DFT results

Compound, Case, Method, "qB(reacting F, TS) from Bader charge analysis [e]"
bare W(110), "reaction WF6 → WF5* + F*, 1.13 nm² cell", r²SCAN+rVV10, -0.72